Calculations on the etch step (*Si)3Si• + SF6(g) → (*Si)3SiF + SF5(g) (the dangling bond taking F from SF6) on Si(111) with one F on each top Si atom (lateral cell area of 1.15 nm²) with HSE06-D3(BJ)//r2SCAN+rVV10 with a ωB97M-V cluster correction (remark: not checked against measurements) yield an adsorption energy of the reactant in the initial state, negative when bound of -0.17 eV, a reaction energy ΔE = E(separated products) − E(separated reactants) of -1.28 eV, a ΔE from separated reactants to adsorbed products, prior to desorption of -1.44 eV and an E_des of the gaseous product of 0.17 eV. With RPBE//r2SCAN+rVV10, we obtain for the reaction O-Ta(NMe2)4* + H → O-Ta(NMe2)3* + HNMe2 (ligand's removal by a hydrogen atom; following O-H* + Ta(NMe2)5 → O-Ta(NMe2)4* + HNMe2; the grafted Ta is bonded to one O of the surface) on SiO₂(101) surface (α-cristobalite) bearing 4.9 OH/nm² as single silanols (1.63 nm² slab cell) (remark: not checked against measurements; an electron probably moves on adsorption; the surface has already gained unpaired spins) a ΔE_ads before reaction (negative if bound) of -0.59 eV.